Simulation summary

Q: What does HSE06 give for KTlOsF6 [C2]?
A: The calculated minimum direct band gap is 2.32 eV.

Task: estimate the HSE06 result for VCeNaO₅ [C2/c, #15].
Answer: calculated minimum direct band gap 3.96 eV, calculated Eg^SOC 3.87 eV and calculated minimum direct band gap with spin-orbit coupling 3.87 eV

Task: estimate the HSE06 result for MnHPO₃ [P2₁/c, #14].
Answer: calculated minimum direct band gap 5.74 eV

Q: What does HSE06 give for KLi6IrO6 [R-3m]?
A: The calculated minimum direct band gap is 1.71 eV.